Simulation summary

lanthanum magnesium nitride (La$_2$Mg$_3$N$_4$) [P3m1, trigonal] by r²SCAN → density 4.89 g cm⁻³, energy relative to competing phases 90 meV per atom, cohesive energy of the solid 4.67 eV per atom
Al$_2$MgTeSe$_3$ [P1, triclinic] by r2SCAN+rVV10 → incompressibility 38 GPa
spinel cobalt rhodite by r2SCAN+U → cell volume per atom 11.1 A^3/atom
VN2O7 [P21/c], no spin by r2SCAN+U+rVV10 → formation energy -0.95 eV per atom
Cs$_2$ZnSn intermetallic [Cmcm, orthorhombic] by r²SCAN → density 4.23 g cm⁻³, energy relative to competing phases -33 meV per atom, cohesive energy of the solid 1.78 eV per atom
MgRu5 [Cmcm] by r²SCAN → magnetic moment per atom 0.00 Bohr magnetons per atom
lanthanum ruthenium nitride (La$_2$RuN$_3$) [Immm, orthorhombic], (011) slab by r²SCAN → surface formation energy 1.32 J/m2
K$_3$Cl$_3$O$_8$ [P3m1, trigonal], non-spin-polarized by r²SCAN → density 2.29 g cm⁻³, cohesive energy of the solid 2.99 eV per atom
gallium germanide (Ga$_3$Ge$_2$) [P2$_1$/m, monoclinic] by r²SCAN → magnetic moment per atom 0.00 Bohr magnetons per atom
strontium nickel fluoride (SrNiF$_6$) [R$\bar{3}$, rhombohedral] by HSE06 → magnetic moment per atom 0.00 Bohr magnetons per atom
strontium molybdenum oxide (Sr$_4$Mo$_4$O$_{11}$) [C2/m, monoclinic] by r²SCAN → density 6.08 g cm⁻³, cohesive energy of the solid 5.70 eV per atom, Fermi-level density of states 0.144 per eV per atom
calcium ferrite [P2$_1$, monoclinic] by HSE06 → magnetic moment per atom 0.00 Bohr magnetons per atom